r2SCAN+rVV10 gives HgBeTe2 (Pmc21) a Hg 5d orbital occupancy per atom of 10, a centroid of the occupied Hg 5d PDOS (E_VBM = 0) of -7.27 eV, a Te 5s orbital occupancy per atom of 1.6, a centroid of the occupied Te 5s PDOS (E_VBM = 0) of -11.63 eV, a Te 5p orbital occupancy per atom of 4.5 and a centroid of the occupied Te 5p PDOS (E_VBM = 0) of -2.90 eV.